First-principles data

compound  space group  system  functional  remark  result
perovskite-type BaZrO₃ in which sodium replaces 1 of the barium atoms and fluorine replaces 1 of the oxygen atoms in 8 formula units  -  lowest arrangement found, stress-free, space group Amm2, pseudocubic axes a ≤ b ≤ c, single domain at 0 K and fixed strain  DFT-PBEsol  the same calculation in r2SCAN+rVV10 missed its lab check; a very soft mode makes the permittivity uncertain along one axis; the cell is polar, so this may be a frozen ferroelectric's response; its symmetry isn't settled  lowest principal static permittivity 55.0; middle principal static permittivity 58.6; highest principal static permittivity 201
a free-standing (112) film of 8 cation layers cut from tetragonal (P42/nmc) Hf0.5Zr0.5O2  -  indexed on a 3.6 × 3.6 × 5.2 Å cell, Hf and Zr in alternate planes, with 1 NH3 taken up on each face per 37 Å² cell  one-shot HSE06 on r2SCAN+rVV10 orbitals and geometries  this method missed its lab check; it may have no barrier to the lower form; sensitive to the arrangement of H; only metastable; the k-mesh can miss a band edge  ionisation energy (from the bulk band edge, face with the higher vacuum level) 8.09 eV; ionisation energy (from the bulk band edge, face with the lower vacuum level) 7.96 eV
the reaction Mo(acac)2* → Mo(CH3C(O)CHC(CH2)O)(acac)* + H* on Mo(111)  -  acac: acetylacetonate  optB88-vdW//rev-vdW-DF2  the same calculation in rev-vdW-DF2 missed its lab check  activation barrier from the adsorbed reactant 0.72 eV
interstitial Si near the interface of Si4O5N2 on Si(001)  -  1.2 Å into the Si from interface 1, bonded to 1 N + 1 O + 1 Si at charge +2, bonded to 1 N + 3 Si at charge 0  hybrid DFT (HSE06)  one site in one model; a metastable level; this method missed its lab check; includes rebonding  vertical level above valence band of Si (charge +2 to +1) 0.81 eV; relaxation energy after the vertical transition (charge +2 to +1) 0.38 eV; mass-weighted displacement ΔQ between the charge states (+2/+1) 12.6 amu^½ Å
Ta₂N  P-31m, #162  point defect Arᵢ, another low site, Ar next to 6 Ta and 8 N, 2.16 Å from the nearest ideal Ta site  DFT (r2SCAN)  -  Bader charge of Ar -0.32 e; Bader volume of Ar 13.1 Å³
clean (010) face of orthorhombic NiSi (Pnma, shortest axis b)  -  surface Si atom (bonded to 4 Ni and Si, and to Zr of the adsorbate; 0.2 Å above the adsorbate-free surface's top heavy atom) beside intact adsorbed Zr(NEtMe)4, coverage 0.44 per nm²  r2SCAN+rVV10  the thin slab distorts; the surface is metastable, as it has a lower form; partly dissociated, with a bond stretched by over 18%  shortest bond length Si-Ni 2.28 Å; longest bond length Si-Ni 2.44 Å; bond length Si-Si 2.48 Å; bond length Si-Zr (to the adsorbate) 3.09 Å
bare Ta(110)  -  C atom (bonded to 3 H and C) of intact adsorbed acetic acid, coverage 0.81 per nm²  RPBE ΔSCF on r2SCAN+rVV10 geometries  not checked against measurements; at best metastable, as a reacted form is lower  core-level C 1s binding-energy shift (relative to C bonded to 3 H and C in gaseous AcOH, after adding the adsorbate-free surface's work function) -1.35 eV
aqueous Nb–N bond cleavage by HF and H₃O⁺ in the NbO(OH)₂-NHNbO(OH)₂ cluster model of an oxidized niobium nitride surface  -  3 further explicit waters, etchant at 1 mol/L, its parts already together, a path on which the metal first binds the new group  r2SCAN-D4/SMD//B3LYP-D4  this method missed its lab check; the change with temperature is unreliable; the metal has fewer neighbors than in many solids, so may react far more easily than its film; the metal may hold too few waters; ωB97M-V's barriers on metals are below measured ones; forms with a further bridge, which can be much lower, were left out  log10 of the Eyring rate per bond in s⁻¹ (80 °C, 1 mol/L of preassociated etchant) 8.2
an extra C atom in amorphous Ti47N33O20  -  in one cell, at the highest saddle of the easiest endless path, with nearby atoms N 1.83, Ti 1.95, Ti 1.96, Ti 2.11, Ti 2.13 Å away, without zero-point energy  DFT (r2SCAN)  not checked against measurements; a site's energy may be too low, if the glass itself settled; a most stable site has a host atom moved to another place, and a lower one may have been missed; an unconverged hop may be higher; the chain of hops may not join up in DFT; for H in metallic glasses such barriers are mostly above the measured ones; a learned potential made the glass  activation energy of diffusion 4.52 eV
indium zinc oxide (amorphous, 2 In per 1 Zn)  -  O atom (bonded to 3 In and 1 Zn at 2.16 to 2.32 Å), defect-free, quenched sample 6  LAK on r2SCAN geometries  such values missed their lab check; a learned potential made the glass  quadrupole coupling C_Q of ¹⁷O -2.70 MHz
t-phase Hf₀.₂₅Zr₀.₇₅O₂ (P42/nmc) with 3.12% Sr (cation-site basis) and 1.56% compensating O vacancies (O-site basis)  -  stress-free, one quasi-random Zr24Hf7SrO63 cell  r2SCAN+rVV10  this method missed its lab check  energy relative to the polar Pca21 phase 24.3 meV per formula unit
Ni-for-Al substitution at the Σ3 (112)[1-10] STGB of L1_2 Al₃Sc  -  one solute atom per 1.64 nm²  DFT (r2SCAN)  not checked against measurements; the host has moments that may be an artifact; the cut leaves faces that lie above the crystal's plain ones  Rice-Wang change in the work of separation per solute atom (negative if embrittling) (solute left where the cleavage finds it) 0.62 eV; change in the work of separation per area (solute left where the cleavage finds it) 0.06 J/m²; free-surface segregation energy from a substitutional site in bulk Al3Sc (negative if bound) (solute left where the cleavage finds it) 0.42 eV
alpha-quartz GeO₂  -  point defect Mg_Ge, net spin 0 μB at charge 0 and 1 μB at charge -1, in a metastable form at charge -1  DD-r2SCAN  it has rearranged away from the named sites; from an extrapolated curve; such values missed their lab check  relaxation energy (charge -1, from the geometry of charge 0) 2.52 eV
adsorbed SiCl on the Si-terminated (111) surface of NiSi₂ at a preadsorbed Si coverage of 15.6 atoms nm⁻²  -  1.15 nm² cell  rev-vdW-DF2  the surface itself rearranges  shortest bond from adsorbate Si to surface Si 2.40 Å; Si-Cl bond length within the adsorbate 2.08 Å
deprotonation of [WO(C₆H₄O₂)(C₆H₅O₂)(OH)] to [WO(C₆H₄O₂)₂(OH)]⁻ and H⁺ in aqueous solution  -  ligand, in any protonation state: catecholate  LC-ωPBE-D3(BJ)/SMD//B3LYP-D4 with no outer waters and a literature proton hydration energy  the same calculation in ωB97M-V/SMD missed its lab check; the method's mean absolute error on like measurements is 4.1 log units  pKa at 25 °C 1.2
α-Al₂O₃  -  Cl_O–Si_Al pair, charge +1, spin 1/2, about C1 symmetry, nucleus: O with 3 Al at 1.81 to 1.92 Å, 2.46 Å from the atom with the most spin  hybrid DFT (HSE06)  this charge is never the stable one  isotropic ¹⁷O hyperfine coupling a -46.4 MHz; axial ¹⁷O hyperfine coupling b (A∥ = a + 2b) -8.18 MHz; quadrupole coupling eQVzz/h of ¹⁷O 2.90 MHz; field-gradient asymmetry η 0.86; net spin on the atom (in its Voronoi cell) 0.063 electrons; net s spin on the atom (in its PAW sphere) 0.005 electrons